With B3LYP-D4/C-PCM, we obtain for the second transition structure in the aqueous cleavage of the In-O bond of In(OH)$_2$(H$_2$O)-OIn(OH)$_2$(H$_2$O) (a cluster model of In$_2$O$_3$) by H$_2$O$_2$ whose O-O bond stays intact (3 further explicit waters, etchant at 1 mol/L, a path on which the metal first binds the new group; at this point: In-O breaks) a length of the In–O bond to the leaving group of 2.924 angstrom and an imaginary frequency magnitude of 100 cm-1.